Simulation summary

Task: estimate the optB88-vdW result for intermetallic Pd<sub>3</sub>Au<sub>2</sub>Ga<sub>2</sub> [C2/m, no. 12].
Answer: density of states within about 0.2 eV of the Fermi level 0.343 states/eV per atom